First-principles data

According to r²SCAN+U, Hf1 Ni1 O6 Te1 in P-31c has a Ni 3d PDOS per atom integrated over occupied states of 8.2, a VBM-referenced center of mass of the occupied Ni 3d partial DOS of -2.67 eV, a Hf 5d PDOS per atom integrated over occupied states of 1.6, a VBM-referenced center of mass of the occupied Hf 5d partial DOS of -3.39 eV, a Te 5s PDOS per atom integrated over occupied states of 0.7 and a VBM-referenced center of mass of the occupied Te 5s partial DOS of -9.36 eV.

According to r²SCAN+U, calcium copper arsenate hydroxide in P212121 has a Cu 3d PDOS per atom integrated over occupied states of 9.2, a VBM-referenced center of mass of the occupied Cu 3d partial DOS of -3.18 eV, a H 1s PDOS per atom integrated over occupied states of 0.3, a VBM-referenced center of mass of the occupied H 1s partial DOS of -6.55 eV, an As 4s PDOS per atom integrated over occupied states of 0.5 and a VBM-referenced center of mass of the occupied As 4s partial DOS of -8.72 eV.

According to r²SCAN+rVV10, Bi2 La4 Ni1 in I4/mmm has a Bi 6s PDOS per atom integrated over occupied states of 1.6, an occupied Bi 6s band center relative to the Fermi level of -10.91 eV, a Bi 6p PDOS per atom integrated over occupied states of 3.7 and an occupied Bi 6p band center relative to the Fermi level of -2.47 eV.

According to r²SCAN+rVV10, Br6 K2 Sn1 Tl2 in C2/m has a K 3p PDOS per atom integrated over occupied states of 6.0, a VBM-referenced center of mass of the occupied K 3p partial DOS of -12.86 eV, a Tl 6s PDOS per atom integrated over occupied states of 2.0, a VBM-referenced center of mass of the occupied Tl 6s partial DOS of -3.99 eV, a Tl 6p PDOS per atom integrated over occupied states of 0.8 and a Sn 5s PDOS per atom integrated over occupied states of 1.9.

According to r2SCAN, Ba2IrO4 in I41/acd has a Ba 5p PDOS per atom integrated over occupied states of 5.9, an occupied Ba 5p band center relative to the Fermi level of -12.10 eV, an Ir 5d PDOS per atom integrated over occupied states of 6.7, an occupied Ir 5d band center relative to the Fermi level of -3.69 eV, an O 2p PDOS per atom integrated over occupied states of 5.1 and an occupied O 2p band center relative to the Fermi level of -3.59 eV.

According to r2SCAN, bismuth oxyfluoride in P21/c has a Bi 6s PDOS per atom integrated over occupied states of 1.8, a VBM-referenced center of mass of the occupied Bi 6s partial DOS of -7.76 eV, a Bi 6p PDOS per atom integrated over occupied states of 1.2, a VBM-referenced center of mass of the occupied Bi 6p partial DOS of -3.54 eV, an O 2p PDOS per atom integrated over occupied states of 5.0 and a VBM-referenced center of mass of the occupied O 2p partial DOS of -2.20 eV.

At the r2SCAN level, Cu1 Ni1 Rh1 Sb1 in F-43m shows a Ni 3d PDOS per atom integrated over occupied states of 9.0, an occupied Ni 3d band center relative to the Fermi level of -1.86 eV, a Rh 4d PDOS per atom integrated over occupied states of 8.6, an occupied Rh 4d band center relative to the Fermi level of -2.95 eV, a Cu 3d PDOS per atom integrated over occupied states of 9.8 and an occupied Cu 3d band center relative to the Fermi level of -2.97 eV.

At the r2SCAN level, Au1 Ca4 Ga1 in C2/c shows an Au 5d PDOS per atom integrated over occupied states of 9.8, an occupied Au 5d band center relative to the Fermi level of -4.88 eV, a Ga 4s PDOS per atom integrated over occupied states of 1.7, an occupied Ga 4s band center relative to the Fermi level of -5.80 eV, a Ga 4p PDOS per atom integrated over occupied states of 3.7 and an occupied Ga 4p band center relative to the Fermi level of -1.10 eV.

According to r²SCAN+U, K2NaPu3O12 in R-3m has an O 2p PDOS per atom integrated over occupied states of 4.4 and a VBM-referenced center of mass of the occupied O 2p partial DOS of -2.35 eV.

At the r²SCAN+rVV10 level, Cs8 Sb2 Se1 in Immm shows a Se 4p PDOS per atom integrated over occupied states of 5.4 and a VBM-referenced center of mass of the occupied Se 4p partial DOS of -1.90 eV.

According to r²SCAN+rVV10, Cl6 Ga1 U1 in C2/m has a Cl 3p PDOS per atom integrated over occupied states of 5.2 and a VBM-referenced center of mass of the occupied Cl 3p partial DOS of -2.43 eV.

At the r²SCAN+U level, Mn1 Np1 O5 Pb1 in P-1 shows a Pb 6s PDOS per atom integrated over occupied states of 1.8, a VBM-referenced center of mass of the occupied Pb 6s partial DOS of -5.90 eV, a Pb 6p PDOS per atom integrated over occupied states of 0.9, a VBM-referenced center of mass of the occupied Pb 6p partial DOS of -3.41 eV, a Mn 3d PDOS per atom integrated over occupied states of 5.1 and a VBM-referenced center of mass of the occupied Mn 3d partial DOS of -2.30 eV.

At the r2SCAN level, H2 O8 Se2 Zn1 in P21/c shows an O 2p PDOS per atom integrated over occupied states of 4.9 and a VBM-referenced center of mass of the occupied O 2p partial DOS of -2.50 eV.

According to r²SCAN+U, Ac1 K2 O6 Pu1 in P21/c has a K 3p PDOS per atom integrated over occupied states of 5.9, a VBM-referenced center of mass of the occupied K 3p partial DOS of -11.94 eV, an Ac 6d PDOS per atom integrated over occupied states of 1.1, a VBM-referenced center of mass of the occupied Ac 6d partial DOS of -2.26 eV, an Ac 5f PDOS per atom integrated over occupied states of 0.5 and a VBM-referenced center of mass of the occupied Ac 5f partial DOS of -1.66 eV.

According to r²SCAN+U, nickel aluminate in Cm has a Ni 3d PDOS per atom integrated over occupied states of 8.2, a VBM-referenced center of mass of the occupied Ni 3d partial DOS of -2.95 eV, an Al 3p PDOS per atom integrated over occupied states of 0.7, a VBM-referenced center of mass of the occupied Al 3p partial DOS of -5.39 eV, an O 2p PDOS per atom integrated over occupied states of 5.2 and a VBM-referenced center of mass of the occupied O 2p partial DOS of -4.18 eV.

At the r2SCAN level, pyrochlore Gd2Pd2O7 shows an O 2p PDOS per atom integrated over occupied states of 4.8 and a VBM-referenced center of mass of the occupied O 2p partial DOS of -2.77 eV.

At the r2SCAN level, Ag3 Ge1 Mg2 in P63/mmc shows an Ag 4d PDOS per atom integrated over occupied states of 9.8, an occupied Ag 4d band center relative to the Fermi level of -5.48 eV, a Ge 4s PDOS per atom integrated over occupied states of 1.7, an occupied Ge 4s band center relative to the Fermi level of -8.84 eV, a Ge 4p PDOS per atom integrated over occupied states of 3.8 and an occupied Ge 4p band center relative to the Fermi level of -3.35 eV.

According to r2SCAN, MgPdZnIn in Pmmm has an In 5p PDOS per atom integrated over occupied states of 3.0 and an occupied In 5p band center relative to the Fermi level of -3.53 eV.

At the r2SCAN level, In1 Mg1 Pt2 in P4/mmm shows a Pt 5d PDOS per atom integrated over occupied states of 9.2, an occupied Pt 5d band center relative to the Fermi level of -3.68 eV, an In 5s PDOS per atom integrated over occupied states of 1.2, an occupied In 5s band center relative to the Fermi level of -6.98 eV, an In 5p PDOS per atom integrated over occupied states of 2.5 and an occupied In 5p band center relative to the Fermi level of -4.42 eV.

At the r2SCAN level, Ga3 Y1 Zr1 in Cmcm shows a Ga 4p PDOS per atom integrated over occupied states of 2.4 and an occupied Ga 4p band center relative to the Fermi level of -2.71 eV.

According to r2SCAN, Mg9 Pd2 Y1 in I41/amd has an Y 4d PDOS per atom integrated over occupied states of 2.5, an occupied Y 4d band center relative to the Fermi level of -1.12 eV, a Pd 4d PDOS per atom integrated over occupied states of 9.7 and an occupied Pd 4d band center relative to the Fermi level of -3.14 eV.

At the r2SCAN level, B4 K1 Li3 O8 in R-3 shows a K 3p PDOS per atom integrated over occupied states of 6.0, a VBM-referenced center of mass of the occupied K 3p partial DOS of -11.27 eV, a B 2p PDOS per atom integrated over occupied states of 1.1, a VBM-referenced center of mass of the occupied B 2p partial DOS of -4.92 eV, an O 2p PDOS per atom integrated over occupied states of 5.0 and a VBM-referenced center of mass of the occupied O 2p partial DOS of -2.71 eV.

At the r²SCAN+rVV10 level, Ba5 O2 Sb2 in C2/m shows an O 2p PDOS per atom integrated over occupied states of 5.3 and a VBM-referenced center of mass of the occupied O 2p partial DOS of -2.58 eV.

According to r2SCAN, Cs2 F12 Ga3 Li1 in R-3m has a F 2p PDOS per atom integrated over occupied states of 5.7 and a VBM-referenced center of mass of the occupied F 2p partial DOS of -1.50 eV.

At the r2SCAN level, ordered W0.375Mo0.625 in Pmm2 shows a W 5d PDOS per atom integrated over occupied states of 4.9, an occupied W 5d band center relative to the Fermi level of -3.16 eV, a Mo 4d PDOS per atom integrated over occupied states of 5.2 and an occupied Mo 4d band center relative to the Fermi level of -3.00 eV.

At the r²SCAN+U level, Ca1 F6 Na1 Pu1 in P3 shows a Pu 6d PDOS per atom integrated over occupied states of 0.9, a VBM-referenced center of mass of the occupied Pu 6d partial DOS of -6.31 eV, a Pu 5f PDOS per atom integrated over occupied states of 5.1, a VBM-referenced center of mass of the occupied Pu 5f partial DOS of -0.69 eV, a F 2p PDOS per atom integrated over occupied states of 5.6 and a VBM-referenced center of mass of the occupied F 2p partial DOS of -5.40 eV.

According to r2SCAN, Ce1 Na2 Pu1 S4 in P2/m has a S 3p PDOS per atom integrated over occupied states of 4.8 and a VBM-referenced center of mass of the occupied S 3p partial DOS of -3.23 eV.

At the r2SCAN level, Cu1 Ga4 Ru1 Sc2 in Amm2 shows a Ga 4s PDOS per atom integrated over occupied states of 1.1, an occupied Ga 4s band center relative to the Fermi level of -6.78 eV, a Ga 4p PDOS per atom integrated over occupied states of 2.4 and an occupied Ga 4p band center relative to the Fermi level of -3.16 eV.

According to r²SCAN+rVV10, Cs2KSb2Cl9 in P-3m1 has a Sb 5p PDOS per atom integrated over occupied states of 2.0, a Cl 3p PDOS per atom integrated over occupied states of 5.5 and a VBM-referenced center of mass of the occupied Cl 3p partial DOS of -3.01 eV.

According to r2SCAN, Co1 Ga1 Mn1 V1 in P-43m has a Ga 4s PDOS per atom integrated over occupied states of 1.2, an occupied Ga 4s band center relative to the Fermi level of -7.68 eV, a Ga 4p PDOS per atom integrated over occupied states of 2.8 and an occupied Ga 4p band center relative to the Fermi level of -3.57 eV.

According to r2SCAN, Ag2 Ba1 F8 Ru1 in P2/m has a F 2p PDOS per atom integrated over occupied states of 5.6 and a VBM-referenced center of mass of the occupied F 2p partial DOS of -4.48 eV.

At the r²SCAN+U level, Fe1 Mg3 O4 in P-1 shows a Fe 3d PDOS per atom integrated over occupied states of 6.2, a VBM-referenced center of mass of the occupied Fe 3d partial DOS of -3.50 eV, an O 2p PDOS per atom integrated over occupied states of 5.5 and a VBM-referenced center of mass of the occupied O 2p partial DOS of -4.09 eV.